When interstitial Br in RuSi (Pm-3m) (another low site, Br takes a site of Si and pushes that atom out, Br next to 8 Ru and 7 Si, host Si displaced off the lattice sites, 0.13 Å from the nearest ideal Si site) is calculated with r²SCAN, the nearest Br–Ru separation is 2.62 Å and the nearest Br–Si separation is 2.87 Å.